DFT results

## Li2H8AsPC2O6 (space group P21)
MACE-MPA-0+D3(BJ) (machine-learned potential) results
excess enthalpy over a mechanical mixture of P21/c LiH$_{4}$PCO$_{3}$ and P21/c LiH$_{4}$AsCO$_{3}$: 0.292 meV/atom